Computed values

| Crystal | Space group | System | Method | Remark | DOS near E$_F$ (about ±0.4 eV) [states/eV per atom] |
|---|---|---|---|---|---|
| rhombohedral AuSn$_2$Sb | #160 | - | PBEsol | doubtful | 0.525 |
| tetragonal CaRh$_2$Ge$_2$ | #129 | neutral Ca monovacancy (V$_{\mathrm{Ca}}$), supercell of 30 atoms | vdW-DF2 | - | 0.464 |